DFT results

At the r2SCAN+rVV10 level, a sheet of SnGeSSe in P21/m (2 layers) shows an electron affinity (EA) of 3.85 eV.